crystal & space group & method & result \\
\hline
BiMgVO$_{5}$ & No. 14 & DFT-r2SCAN & conduction-band density-of-states effective mass 8.6 m_0; electron effective density of states (Nc) at 300 K 6.3e+20 cm⁻³; ΔE to next CB 0.00 eV; hole effective mass 4.5 m_0; m$_{dh}$* 9.6 m_0; N$_{V}$ (300 K) 7.4e+20 cm⁻³ \\
Ac$_{3}$Be$_{2}$CrO$_{8}$ & No. 164 & r2SCAN+U & conduction-band density-of-states effective mass 10 m_0; electron effective density of states (Nc) at 300 K 8.5e+20 cm⁻³; energy distance to the next-lowest conduction band with the same spin orientation 0.01 eV; hole effective mass 9.7 m_0; m$_{dh}$* 13 m_0; N$_{V}$ (300 K) 1.1e+21 cm⁻³ \\
Sr$_{2}$PbSnO$_{6}$ & No. 14 & DFT-r2SCAN & conduction-band density-of-states effective mass 0.50 m_0; electron effective density of states (Nc) at 300 K 9e+18 cm⁻³; ΔE to next CB 2.03 eV; hole effective mass 2.6 m_0; m$_{dh}$* 4.0 m_0; N$_{V}$ (300 K) 2e+20 cm⁻³ \\
K$_{2}$AlBr$_{5}$ & No. 107 & r2SCAN+rVV10 & conduction-band density-of-states effective mass 0.48 m_0; electron effective density of states (Nc) at 300 K 8.4e+18 cm⁻³; ΔE to next CB 1.21 eV; hole effective mass 2.7 m_0; m$_{dh}$* 3.8 m_0; N$_{V}$ (300 K) 1.9e+20 cm⁻³ \\
CsRb2PaO4 & C2/m & DFT-r2SCAN & conduction-band density-of-states effective mass 1.6 m_0; electron effective density of states (Nc) at 300 K 5.2e+19 cm⁻³; ΔE to next CB 0.12 eV; hole effective mass 4.1 m_0; m$_{dh}$* 5.7 m_0; N$_{V}$ (300 K) 3.4e+20 cm⁻³ \\
Tl2HfI2Cl4 & C2/m & r2SCAN+rVV10 & conduction-band density-of-states effective mass 3.6 m_0; electron effective density of states (Nc) at 300 K 1.7e+20 cm⁻³; ΔE to next CB 0.00 eV; hole effective mass 1.1 m_0; m$_{dh}$* 2.6 m_0; N$_{V}$ (300 K) 1.1e+20 cm⁻³ \\
Li$_{2}$PuSbS$_{4}$ & No. 10 & DFT-r2SCAN & conduction-band density-of-states effective mass 20 m_0; electron effective density of states (Nc) at 300 K 2.2e+21 cm⁻³; energy distance to the next-lowest conduction band with the same spin orientation 0.10 eV; hole effective mass 1.2 m_0; m$_{dh}$* 1.1 m_0; N$_{V}$ (300 K) 2.9e+19 cm⁻³ \\
LiScVCl$_{6}$ & No. 163 & r2SCAN+U & conduction-band density-of-states effective mass 11 m_0; electron effective density of states (Nc) at 300 K 9e+20 cm⁻³; energy distance to the next-lowest conduction band with the same spin orientation 0.00 eV; absolute energy difference between the majority- and minority-spin conduction band edges 0.07 eV; hole effective mass 16 m_0; m$_{dh}$* 17 m_0 \\
K2MgNp2S6 & C2/m & r2SCAN+rVV10 & conduction-band density-of-states effective mass 9.5 m_0; electron effective density of states (Nc) at 300 K 7.4e+20 cm⁻³; energy distance to the next-lowest conduction band with the same spin orientation 0.05 eV; hole effective mass 16 m_0; m$_{dh}$* 16 m_0; N$_{V}$ (300 K) 1.6e+21 cm⁻³ \\
Rb$_{2}$InTiI$_{6}$ & No. 2 & r2SCAN+U+rVV10 & conduction-band density-of-states effective mass 4.8 m_0; electron effective density of states (Nc) at 300 K 2.6e+20 cm⁻³; energy distance to the next-lowest conduction band with the same spin orientation 0.12 eV; hole effective mass 0.72 m_0; m$_{dh}$* 1.4 m_0; N$_{V}$ (300 K) 4.1e+19 cm⁻³ \\
ZrWMoO$_{8}$ & No. 146 & DFT-r2SCAN & conduction-band density-of-states effective mass 4.4 m_0; electron effective density of states (Nc) at 300 K 2.3e+20 cm⁻³; ΔE to next CB 0.00 eV; hole effective mass 9.3 m_0; m$_{dh}$* 10 m_0; N$_{V}$ (300 K) 7.9e+20 cm⁻³ \\
Y$_{3}$Ti$_{3}$O$_{8}$Se$_{2}$ & No. 11 & r2SCAN+U & conduction-band density-of-states effective mass 2.4 m_0; electron effective density of states (Nc) at 300 K 9e+19 cm⁻³; energy distance to the next-lowest conduction band with the same spin orientation 0.24 eV; hole effective mass 14 m_0; m$_{dh}$* 16 m_0; N$_{V}$ (300 K) 1.5e+21 cm⁻³ \\
AcCrO$_{4}$ & No. 141 & r2SCAN+U & conduction-band density-of-states effective mass 12 m_0; electron effective density of states (Nc) at 300 K 1e+21 cm⁻³; energy distance to the next-lowest conduction band with the same spin orientation 0.82 eV; hole effective mass 5.1 m_0; m$_{dh}$* 4.4 m_0; N$_{V}$ (300 K) 2.3e+20 cm⁻³ \\
K$_{3}$GaS$_{3}$ & No. 14 & r2SCAN+rVV10 & conduction-band density-of-states effective mass 0.35 m_0; electron effective density of states (Nc) at 300 K 5.2e+18 cm⁻³; ΔE to next CB 0.23 eV; hole effective mass 4.9 m_0; m$_{dh}$* 6.5 m_0; N$_{V}$ (300 K) 4.2e+20 cm⁻³ \\
CaV(PO$_{4}$)$_{2}$ & No. 12 & r2SCAN+U & conduction-band density-of-states effective mass 9.1 m_0; electron effective density of states (Nc) at 300 K 6.8e+20 cm⁻³; energy distance to the next-lowest conduction band with the same spin orientation 0.08 eV; hole effective mass 8.1 m_0; m$_{dh}$* 13 m_0; N$_{V}$ (300 K) 1.2e+21 cm⁻³ \\
BaSr$_{2}$CrO$_{5}$ & No. 140 & r2SCAN+U & conduction-band density-of-states effective mass 3.1 m_0; electron effective density of states (Nc) at 300 K 1.4e+20 cm⁻³; energy distance to the next-lowest conduction band with the same spin orientation 0.71 eV; hole effective mass 27 m_0; m$_{dh}$* 22 m_0; N$_{V}$ (300 K) 2.6e+21 cm⁻³ \\
RbLiMo$_{3}$O$_{10}$ & No. 62 & DFT-r2SCAN & conduction-band density-of-states effective mass 9.9 m_0; electron effective density of states (Nc) at 300 K 7.9e+20 cm⁻³; ΔE to next CB 0.00 eV; hole effective mass 6.3 m_0; m$_{dh}$* 5.3 m_0; N$_{V}$ (300 K) 3e+20 cm⁻³ \\
Ca2(SO4)(OH)2 & C2/c & DFT-r2SCAN & conduction-band density-of-states effective mass 0.54 m_0; electron effective density of states (Nc) at 300 K 9.9e+18 cm⁻³; ΔE to next CB 1.46 eV; hole effective mass 7.0 m_0; m$_{dh}$* 9.0 m_0; N$_{V}$ (300 K) 6.8e+20 cm⁻³ \\
Y$_{3}$InS$_{6}$ & No. 58 & DFT-r2SCAN & conduction-band density-of-states effective mass 0.71 m_0; electron effective density of states (Nc) at 300 K 1.5e+19 cm⁻³; ΔE to next CB 0.00 eV; hole effective mass 1.4 m_0; m$_{dh}$* 1.5 m_0; N$_{V}$ (300 K) 4.7e+19 cm⁻³ \\
Mn$_{2}$ZrS$_{4}$ & No. 91 & DFT-r2SCAN & conduction-band density-of-states effective mass 0.24 m_0; electron effective density of states (Nc) at 300 K 3e+18 cm⁻³; energy distance to the next-lowest conduction band with the same spin orientation 0.49 eV; absolute energy difference between the majority- and minority-spin conduction band edges 0.45 eV; hole effective mass 1.1 m_0; m$_{dh}$* 0.74 m_0 \\
Cs$_{2}$ZrO$_{3}$ & No. 63 & DFT-r2SCAN & conduction-band density-of-states effective mass 1.0 m_0; electron effective density of states (Nc) at 300 K 2.6e+19 cm⁻³; ΔE to next CB 0.50 eV; hole effective mass 4.0 m_0; m$_{dh}$* 7.8 m_0; N$_{V}$ (300 K) 5.5e+20 cm⁻³ \\
Ba$_{2}$CaSe$_{3}$ & No. 70 & r2SCAN+rVV10 & conduction-band density-of-states effective mass 0.99 m_0; electron effective density of states (Nc) at 300 K 2.5e+19 cm⁻³; ΔE to next CB 0.00 eV; hole effective mass 0.82 m_0; m$_{dh}$* 1.4 m_0; N$_{V}$ (300 K) 4.3e+19 cm⁻³ \\
Nd2Cu2O5 & Pbam & DFT-r2SCAN & conduction-band density-of-states effective mass 2.4 m_0; electron effective density of states (Nc) at 300 K 9.6e+19 cm⁻³; energy distance to the next-lowest conduction band with the same spin orientation 0.00 eV; hole effective mass 2.2 m_0; m$_{dh}$* 7.7 m_0; N$_{V}$ (300 K) 5.4e+20 cm⁻³ \\
C8H14N2O9 & P21 & r2SCAN+rVV10 & conduction-band density-of-states effective mass 6.7 m_0; electron effective density of states (Nc) at 300 K 4.4e+20 cm⁻³; ΔE to next CB 0.00 eV; hole effective mass 4.1 m_0; m$_{dh}$* 4.3 m_0; N$_{V}$ (300 K) 2.2e+20 cm⁻³ \\